DFT results

With r²SCAN+rVV10, we obtain for GeI$_{2}$SmY (P3m1) an ab-plane hole mass of 0.68 m₀ and a m$_{h}$* along c of 8.8 m₀. Calculations on Ag$_{3}$CsSSe (P3m1) with HSE06 yield a theoretical smallest direct band-gap energy E$_{g}$,dir of 3.15 eV and a theoretical E$_{g}$^SOC of 2.68 eV. With r2SCAN, we obtain for Mo$_{3}$Zr$_{4}$ (P6/mmm) an avg. Bader charge (Zr) of 0.72 e and an avg. Bader charge (Mo) of -0.96 e. With r2SCAN, we obtain for silicon nitride imide (Cmc2$_{1}$) a volume of 10 Å³ per atom. With r²SCAN + spin-orbit coupling, we obtain for Ba2ZrSeS3 (Immm) a SOC-induced valence-band spin splitting of 0.00 meV, a valence-band spin-splitting strength α$_{v}$ of 0.00 eV Å, a conduction-band spin splitting Δ$_{c}$ of 0.00 meV and a conduction-band spin-splitting coefficient α of 0.00 eV Å. With r2SCAN, we obtain for Pt$_{2}$Sb$_{2}$Sr (I4/mmm) an avg. Bader charge (Sr) of 1.46 e, an avg. Bader charge (Pt) of -0.95 e and an avg. Bader charge (Sb) of 0.21 e. Calculations on Ho$_{2}$NdRb$_{3}$Te$_{6}$ (C2/m) with r²SCAN+rVV10 yield a volume of 37 Å³ per atom. Calculations on YCu2Al (Fm-3m) with r2SCAN yield an unscreened Drude plasma frequency ħω_p of 4.98 eV, a lowest volume plasmon energy E$_{p}$ of 13.90 eV, a plasmonic FOM (−Re ε/Im ε) at 633 nm of 0.06, a total solar absorptance of an opaque surface of 44 %, a T$_{lum}$ (film thickness 10 nm) of 31 % and an average interband ε₂ between 800 and 2500 nm of 24.